Calculations on InAlCl6 [C2] (+1% uniaxial strain along [100]) with DD-PBE0 yield a computed smallest direct gap of 6.700 eV and a median energy of the optical transitions of 12.50 eV.